DFT results

[HSE06 hybrid DFT] Pt2Al intermetallic [No. 62], (100) surface plane, 5.4 Å film (remark: doubtful: the cells may differ in a second way, such as a distortion that only some of them made, so their differences needn't come from the stated change): work function = 4.55 eV
[DFT (PBEsol)] CuAl5 [P4/mmm]: near-Fermi-level density of states (DOS, window half-width ≈ 0.4 eV) = 0.347 states/eV per atom
[HSE06 hybrid DFT] PbMnTeO6 [No. 149], (11-20) surface plane, 5.1 Å film (remark: not the ground state): average nearest-neighbor distance = 1.849 Å, separation of the film's two opposite outermost atomic planes = 4.645 Å, minimum interatomic distance = 1.688 Å
[HSE06 hybrid DFT] iron gold oxide Fe3AuO [No. 63], substitutional boron on the oxygen site (B(O)), 1 in 6 (remark: doubtful: the cell isn't fully relaxed): substitutional energy = 3.27 eV
[HISS] PdNiGe [P4/nmm], Mg substituting for Ni, 1 in 8: near-Fermi-level density of states (DOS, window half-width ≈ 0.4 eV) = 0.290 states/eV per atom
[r²SCAN+rVV10] calcium yttrium palladium silicide CaYPd5Si2 [No. 123], neutral interstitial palladium (Pd(i)), 36-atom cell: near-Fermi-level density of states (DOS, window half-width ≈ 0.4 eV) = 0.404 states/eV per atom
[DFT-LDA] Mg4CoIr3Sn4 intermetallic [No. 121] (remark: doubtful: it includes the strain energy of another functional's geometry): mixing enthalpy with respect to P4/nmm MgCoSn and P4/nmm MgIrSn = 5.055 meV atom⁻¹
[DFT (PBEsol)] Cu3Ru3Ir2 intermetallic [No. 164]: calculated energy gap = 0.00 eV